Computed values

1. single Cu-for-Si substitution 3.4 Å under the mixed Si–Ti termination of TiSi(210), setting with a > c > b: RPBE on rescaled rev-vdW-DF2 geometries (remark: the same calculation in rev-vdW-DF2 missed its lab check on pure metals) substitution energy (Cu taken from solid Cu, Si returned to solid Si) 1.33 eV, segregation energy (from the like site 5.0 Å deep, negative if this site is favored) 0.05 eV
2. Al/Ru-terminated RuAl(110) with one Ru atom 2.1 Å below the surface replaced by Zr: RPBE on rescaled rev-vdW-DF2 geometries (remark: the same calculation in rev-vdW-DF2 missed its lab check on pure metals) substitution energy (Zr taken from solid Zr, Ru returned to solid Ru) -0.52 eV, segregation energy (from the like site 4.2 Å deep, negative if this site is favored) -0.84 eV
3. C49-TiSi2(021), Si-terminated, with one top-plane Si replaced by Sc, axes a < c < b: RPBE on rescaled rev-vdW-DF2 geometries (remark: the same calculation in rev-vdW-DF2 missed its lab check on pure metals; the real surface would probably be partly covered by its own adatoms) substitution energy (Sc taken from solid Sc, Si returned to solid Si) -0.09 eV, segregation energy (from the like site 5.4 Å deep, negative if this site is favored) -1.22 eV
4. Co/Si-terminated CoSi2(110) with one Si atom 1.9 Å below the surface replaced by Hf: RPBE on rescaled rev-vdW-DF2 geometries (remark: the same calculation in rev-vdW-DF2 missed its lab check on pure metals) substitution energy (Hf taken from solid Hf, Si returned to solid Si) 0.19 eV, segregation energy (from the like site 3.8 Å deep, negative if this site is favored) -0.13 eV
5. one zinc atom incorporated on the zirconium sublattice of ZrSi2 at 4.6 Å below the silicon-terminated (021) face, setting with b > a > c, off-site relaxation of Zn: BEEF-vdW on rescaled rev-vdW-DF2 geometries (remark: the same calculation in rev-vdW-DF2 missed its lab check on pure metals) substitution energy (Zn taken from solid Zn, Zr returned to solid Zr) 4.08 eV
6. Al/Co-terminated CoAl(110) with one Co atom 4.1 Å below the surface replaced by Sc: BEEF-vdW on rescaled rev-vdW-DF2 geometries (remark: the same calculation in rev-vdW-DF2 missed its lab check on pure metals) substitution energy (Sc taken from solid Sc, Co returned to ferromagnetic solid Co) 2.10 eV
7. W_Ta defect at a depth of 0.9 Å in N-terminated ε-TaN(10-11): BEEF-vdW on rescaled rev-vdW-DF2 geometries (remark: the same calculation in rev-vdW-DF2 missed its lab check on pure metals) substitution energy (W taken from solid W, Ta returned to solid Ta) 1.46 eV, segregation energy (from the like site 3.3 Å deep, negative if this site is favored) 0.01 eV
8. H replacing one Rh atom at a depth of 0.8 Å in Si-terminated RhSi(011) (MnP structure), axis setting b < a < c, H sits beside the vacancy centre, formation of the vacancy included: rev-vdW-DF2 (remark: this method missed its lab check on pure metals; metastable, as the impurity lies lower away from the site) substitution energy (H taken from gaseous ½ H2, Rh returned to solid Rh) 2.11 eV, segregation energy (from the like site 3.3 Å deep, negative if this site is favored) -0.61 eV